Computed values

formula & space group & functional & formation energy from the elements [eV/atom] \\
\hline
Sr2Bi2Sn3I10 & No. 160 & r2SCAN+rVV10 & -0.9 \\